Relaxed structures from a DFT study of amorphous Ru72Ta18C10; melt-quenched

They can include metastable forms, forms that only their symmetry keeps from distorting, and reference structures, such as a clean host or a free molecule. Many lattices were held, and may come from another functional. Learned potentials proposed many of the starting structures, and made any amorphous part.

A cell of the glass (14 C, 101 Ru and 25 Ta atoms), relaxed in PBEsol with its volume free:
140
Lattice="12.4056 0 0 0 12.4056 0 0 0 12.4056" pbc="T T T"
Ta 1.36 2.066 0.029
Ru 2.106 11.067 0.019
Ru 4.429 6.242 0.231
Ru 5.83 8.648 0.42
Ru 1.93 4.759 0.495
Ta 10.11 5.427 0.54
Ta 10.694 8.848 0.471
Ru 8.214 9.959 0.473
C 7.523 1.756 0.679
Ru 9.401 2.869 0.714
Ru 6.524 3.599 0.831
C 9.958 11.009 0.862
Ta 3.953 3.332 0.977
Ru 7.016 6.405 1.039
Ru 11.96 11.098 1.023
Ru 3.235 0.752 1.118
Ru 12.033 3.634 1.121
Ru 1.257 8.992 1.139
Ru 11.213 1.104 1.262
Ru 0.007 6.531 1.313
Ru 8.625 12.383 1.433
Ru 5.705 1.224 1.688
Ru 3.827 9.824 1.721
Ru 6.145 10.948 1.666
Ta 2.645 6.974 1.885
C 6.708 4.926 2.373
Ru 9.723 7.38 2.4
Ru 1.032 1.578 2.49
Ru 7.416 8.7 2.534
Ru 1.667 11.294 2.614
Ru 8.667 4.479 2.651
Ru 5.078 7.608 2.698
Ru 8.174 1.957 2.799
Ru 4.708 5.037 2.765
Ru 9.615 10.268 2.81
Ta 1.76 4.351 2.953
Ru 4.229 12.047 3.098
Ru 10.561 2.657 3.208
Ru 11.399 5.045 3.199
Ta 12.016 9.125 3.245
Ru 3.649 2.326 3.415
C 7.65 10.405 3.594
Ru 7.251 6.427 3.659
Ru 6.925 12.301 3.665
Ta 11.779 12.33 3.731
Ta 6.187 3.094 3.792
C 11.09 7.023 3.799
Ta 2.636 9.131 3.88
Ru 0.715 6.79 3.988
Ru 5.543 9.888 4.056
Ru 9.364 0.436 4.456
Ru 3.27 6.574 4.511
Ru 0.429 2.994 4.628
Ru 8.654 8.525 4.817
Ta 2.149 0.589 4.895
Ta 9.454 5.692 4.876
Ru 8.586 3.06 5.076
Ru 4.5 4.463 5.244
Ru 10.623 10.354 5.192
Ru 4.958 0.833 5.255
Ru 5.649 6.854 5.331
Ru 0.875 10.349 5.31
C 0.147 1.161 5.443
Ru 3.626 11.015 5.434
Ru 7.767 10.812 5.604
Ru 11.041 7.822 5.653
C 5.725 11.349 5.723
Ru 1.971 4.758 5.75
Ru 11.801 5.133 5.803
Ru 4.077 8.595 6.032
Ru 7.108 4.999 6.071
Ta 10.822 2.42 6.178
Ru 3.344 2.555 6.269
Ru 6.24 2.647 6.423
Ta 1.363 7.563 6.449
Ru 6.649 8.736 6.591
Ru 11.711 12.18 6.607
Ru 8.593 6.991 6.938
Ru 6.552 0.313 7.131
Ru 1.016 1.908 7.137
Ta 9.277 12.278 7.087
C 0.778 5.405 7.241
Ru 3.589 6.292 7.179
Ru 9.564 4.567 7.262
Ru 9.471 9.444 7.274
Ru 2.37 9.995 7.345
Ru 3.202 0.163 7.538
Ru 8.49 2.29 7.647
Ru 4.933 10.634 7.596
Ru 12.135 9.539 7.684
Ta 4.959 4.254 7.898
Ta 11.128 6.608 7.966
Ru 2.31 3.942 8.247
Ru 12.033 3.905 8.199
Ru 6.271 6.415 8.176
Ru 7.357 10.662 8.326
Ta 0.925 11.998 8.551
Ta 4.611 8.312 8.679
Ru 10.949 1.439 8.909
Ru 3.901 2.049 8.862
Ru 7.484 4.259 8.927
Ru 6.296 2.064 9.02
Ru 1.136 6.159 9.02
C 12.4 8.016 9.029
Ta 7.739 8.298 9.097
Ru 10.674 11.197 9.107
Ru 1.973 8.45 9.271
Ru 9.111 6.261 9.461
Ru 8.43 0.344 9.581
Ru 5.468 12.198 9.611
Ru 0.916 2.223 9.692
Ru 10.471 8.665 9.664
Ta 9.916 3.807 9.838
Ru 3.343 10.709 9.755
Ru 3.778 6.05 9.892
Ru 5.86 9.794 10.357
Ru 8.664 10.297 10.45
C 1.642 11.375 10.536
C 9.554 1.631 10.647
C 2.033 5.182 10.584
Ru 2.815 0.692 10.729
Ru 3.011 3.451 10.817
Ta 5.569 4.374 10.849
Ta 0.268 9.638 10.778
Ru 6.218 6.965 10.869
Ru 0.066 0.081 10.991
Ru 0.165 4.431 10.993
Ru 11.342 6.613 11.02
Ru 7.707 2.462 11.102
Ru 11.293 2.296 11.415
C 7.3 8.81 11.36
Ru 5.043 1.726 11.512
Ru 8.049 5.008 11.476
Ru 1.716 6.973 11.63
Ta 3.55 8.736 11.606
Ru 10.083 12.172 11.586
Ru 8.838 7.519 11.691
Ta 7.097 12.294 11.816
Ru 4.639 11.503 12.063
C 0.08 7.909 12.182

A cell of the glass (14 C, 101 Ru and 25 Ta atoms), relaxed in PBEsol with its volume free:
140
Lattice="12.4166 0 0 0 12.4166 0 0 0 12.4166" pbc="T T T"
Ru 11.779 9.444 0.02
Ta 6.758 2.477 0.087
Ru 4.144 3.963 0.163
Ru 6.444 5.361 0.175
C 3.167 0.484 0.298
Ru 9.819 2.509 0.418
Ta 9.913 12.065 0.475
Ru 0.24 3.209 0.571
Ru 3.225 6.547 0.617
Ru 6.863 9.072 0.661
C 6.046 10.918 0.749
Ru 4.039 9.05 0.915
Ru 0.702 5.795 1.029
Ru 1.506 8.392 1.114
Ru 10.573 5.08 1.196
Ru 8.449 6.783 1.396
Ru 4.372 11.716 1.452
Ru 8.157 4.214 1.633
Ta 1.565 0.869 1.737
Ru 4.055 1.888 1.674
C 3.981 5.05 1.79
Ru 9.533 9.549 1.817
Ru 12.168 11.079 1.758
C 10.998 3.208 1.935
Ta 5.561 6.944 1.913
Ru 11.525 1.286 2.115
Ru 2.273 3.814 2.096
Ta 11.385 7.538 2.131
C 7.123 2.565 2.25
Ru 8.575 1.094 2.448
Ru 5.66 4.013 2.446
Ru 7.049 11.295 2.389
C 9.09 11.451 2.529
Ru 2.268 10.529 2.574
Ru 12.258 4.347 3.048
Ru 3.384 8.084 3.05
Ta 5.926 0.987 3.224
Ru 7.11 8.599 3.179
Ru 1.366 6.517 3.277
Ru 3.744 5.644 3.641
Ru 3.153 0.255 3.688
Ta 9.782 5.205 3.658
Ru 7.266 5.835 3.673
Ta 4.715 10.312 3.654
Ru 1.035 8.825 3.835
Ru 10.565 12.184 3.766
Ru 9.319 7.844 3.868
Ru 10.396 2.568 3.974
Ru 7.893 3.241 4.02
Ru 11.242 9.659 3.977
Ru 1.03 2.112 4.093
Ru 0.654 11.855 4.088
Ru 8.772 10.4 4.246
Ta 3.815 2.868 4.433
Ru 1.798 4.459 4.596
Ru 5.354 7.278 4.704
Ru 11.613 6.811 4.786
C 6.17 9.224 4.814
Ta 8.61 0.774 5.227
Ru 2.544 10.447 5.354
Ru 6.718 11.103 5.391
Ru 11.744 4.27 5.534
Ru 4.866 0.415 5.607
Ru 6.346 2.434 5.647
Ru 2.851 7.667 5.559
Ta 11.599 1.444 5.885
Ru 8.931 6.251 5.881
Ta 2.186 0.59 6.04
Ru 11.411 11.235 6.002
Ru 6.469 5.283 6.071
Ru 3.651 5.184 6.192
Ta 7.463 8.294 6.246
Ru 10.132 8.618 6.228
Ru 4.715 9.408 6.229
C 5.123 3.843 6.342
Ta 0.445 8.918 6.305
Ta 9.212 3.677 6.428
Ru 1.067 6.114 6.539
Ta 1.476 3.598 6.92
Ru 8.978 11.099 6.902
Ru 3.958 2.462 7.241
Ru 11.033 5.927 7.236
Ru 5.001 7.118 7.295
Ru 6.904 0.368 7.389
Ru 3.807 11.292 7.53
C 4.816 0.655 7.701
Ru 9.186 1.431 7.729
Ru 1.128 11.104 7.677
Ru 6.54 10.205 7.869
Ru 11.394 3.179 7.96
Ru 1.131 1.5 8.111
Ta 6.749 2.966 8.067
C 10.567 7.884 8.139
Ru 2.516 8.902 8.146
Ru 7.423 6.277 8.209
Ru 11.156 10.061 8.213
Ru 11.323 0.143 8.274
Ru 4.927 4.746 8.396
Ru 0.18 7.639 8.573
Ru 8.761 8.77 8.564
Ta 2.744 6.292 8.719
C 6.78 8.178 8.731
Ru 0.514 5.11 9.019
Ru 9.068 3.778 9.22
Ru 4.831 8.668 9.244
Ru 3.475 0.956 9.338
Ru 2.624 3.444 9.313
Ru 10.133 6.381 9.534
Ta 8.773 11.44 9.465
Ta 5.74 12.05 9.551
C 8.347 5.566 9.813
Ru 3.11 10.788 9.796
C 10.961 3.655 9.88
Ru 0.736 9.755 10.046
Ta 1.006 0 10.06
Ru 7.605 1.486 10.063
Ru 10.822 8.698 10.25
Ru 4.867 2.856 10.299
Ru 6.763 4.316 10.345
Ta 10.336 1.528 10.375
Ru 0.338 2.821 10.395
Ru 6.957 9.702 10.375
Ru 11.036 11.264 10.62
Ru 4.37 5.604 10.69
Ta 7.858 7.358 11.041
Ru 2.859 8.467 11.003
Ta 0.58 7.185 11.158
Ru 11.552 4.952 11.278
Ru 1.883 4.725 11.399
Ru 4.881 10.504 11.508
Ru 2.45 2.073 11.642
Ru 5.295 7.69 11.589
Ru 4.839 0.786 11.713
Ru 8.883 5.02 11.731
Ru 9.131 9.735 11.773
C 8.526 1.193 11.895
Ru 7.309 11.906 11.932
Ru 12.284 0.734 12.104
Ru 10.336 7.247 12.165
Ta 1.953 10.782 12.372

A cell of the glass (14 C, 101 Ru and 25 Ta atoms), relaxed in PBEsol with its volume free:
140
Lattice="12.3897 0 0 0 12.3897 0 0 0 12.3897" pbc="T T T"
Ta 7.59 1.321 0.009
Ru 9.898 9.749 0.094
Ru 5.261 12.215 0.126
Ta 3.689 6.374 0.157
Ru 0.747 9.818 0.349
C 11.432 11.177 0.313
Ta 3.1 1.563 0.383
Ru 7.446 10.847 0.439
Ta 7.243 5.786 0.491
Ru 1.368 7.366 0.727
Ru 9.796 4.484 0.817
Ru 11.279 0.74 0.858
C 10.931 6.136 1.15
Ru 7.675 8.431 1.218
Ru 5.307 9.557 1.169
Ru 4.611 4.329 1.338
Ru 2.918 11.001 1.251
Ru 1.752 4.136 1.378
Ru 11.393 8.122 1.401
Ru 7.3 3.443 1.617
Ru 9.521 2.158 1.948
Ru 9.38 11.854 1.874
Ru 5.318 1.743 2.03
Ru 5.389 7.023 2.093
Ru 0.922 1.72 2.158
Ru 0.474 11.597 2.196
Ru 0.228 5.917 2.431
Ru 9.415 6.631 2.515
C 7.392 6.719 2.515
Ta 3.153 8.591 2.495
Ru 11.639 3.522 2.566
Ru 2.883 6.033 2.702
Ta 9.611 9.425 2.749
Ta 5.113 11.702 2.832
Ru 3.119 2.689 2.883
C 5.774 3.811 2.882
Ta 7.58 0.832 3.031
Ru 0.783 9.205 2.971
Ru 7.241 10.431 3.05
Ru 2.873 0.253 3.139
Ru 11.218 0.837 3.474
Ru 9.065 4.204 3.459
C 3.369 10.536 3.806
Ru 6.756 5.402 3.934
Ru 11.353 7.761 3.961
Ru 7.492 8.037 3.982
Ru 1.354 4.127 4.123
Ru 5.108 9.292 4.072
Ru 11.281 10.667 4.13
Ru 4.371 4.302 4.309
Ru 6.653 2.789 4.378
Ru 11.347 5.216 4.493
Ru 1.474 11.248 4.612
Ta 1.5 6.859 4.748
Ru 4.394 6.926 4.655
Ru 8.896 11.576 4.73
Ru 1.678 1.664 4.843
Ru 4.31 1.598 5.002
Ru 9.198 1.957 4.992
C 9.98 3.851 5.18
Ru 9.224 6.429 5.198
Ru 2.623 9.104 5.23
Ru 6.465 0.128 5.267
Ru 11.799 2.789 5.34
C 10.385 0.366 5.565
C 5.576 5.488 5.617
Ta 9.493 8.852 5.617
Ru 6.936 10.059 5.73
Ru 0.088 9.22 5.843
Ta 4.172 11.296 5.815
Ru 12.328 0.214 6.035
Ru 8.172 4.288 6.151
Ru 2.814 3.285 6.441
Ru 6.839 6.832 6.392
Ru 0.88 5.097 6.526
Ru 5.47 3.543 6.624
Ta 11.493 7.039 6.601
Ru 10.4 10.934 6.737
Ru 4.559 8.627 6.755
Ta 3.747 5.684 6.87
Ru 2.647 0.681 7.148
Ta 7.604 1.909 7.054
C 6.511 8.719 7.152
Ta 10.755 4.312 7.267
Ru 1.441 10.695 7.307
Ru 8.139 11.798 7.262
Ru 10.419 1.525 7.372
Ru 5.145 0.966 7.562
Ta 0.679 2.232 7.688
C 10.081 8.159 7.749
Ta 1.75 7.837 7.872
Ru 8.321 9.068 7.901
Ru 9.105 6.255 7.972
C 3.856 7.42 8.158
Ru 11.768 9.266 8.413
Ta 6.074 10.615 8.373
Ru 3.615 10.907 8.503
Ru 11.75 11.956 8.458
C 6.798 0.342 8.6
Ta 6.779 4.726 8.581
Ru 9.003 3.404 8.823
Ru 1.799 4.509 8.83
Ta 4.133 3.259 8.877
Ta 6.025 7.549 8.915
Ru 12.006 6.255 9.026
Ru 9.596 10.709 9.37
Ru 1.56 12.248 9.446
Ru 9.165 0.941 9.471
Ru 3.871 5.958 9.513
Ru 6.75 2.106 9.666
Ru 11.77 3.584 9.675
Ru 3.831 8.62 9.746
Ru 9.873 8.01 9.786
Ru 1.472 9.488 9.933
Ta 4.524 0.573 10.072
Ru 1.657 2.19 10.228
Ru 11.664 1.047 10.397
Ta 9.887 5.239 10.442
Ru 7.672 6.48 10.377
Ru 7.244 11.954 10.467
Ru 1.712 6.76 10.605
C 0.982 4.578 10.682
Ru 11.807 10.777 10.734
C 3.639 2.407 10.815
Ta 7.86 9.139 10.834
Ru 5.436 10.154 10.949
Ru 5.463 5.021 11.06
Ru 11.985 8.175 11.088
Ru 7.828 3.83 11.234
Ru 3.068 11.253 11.167
Ru 2.821 4.196 11.383
Ru 9.928 2.385 11.612
Ru 9.633 12.125 11.579
Ru 12.034 5.597 11.824
Ru 5.709 7.748 11.772
Ru 5.409 2.596 11.919
Ru 3.185 8.889 12.138
Ru 1.125 0.132 12.183
Ru 9.598 7.074 12.242
Ta 0.083 2.952 12.253
